formula; case; method; remark; relative energy (polar phase set to zero) [meV per 8-atom cell]
an NbOI2-type monolayer of TaOBrI (Br above, I below); in a form with no polar shift, on its own relaxed lattice; LDA; "not checked against measurements; it has no polar well"; 0.0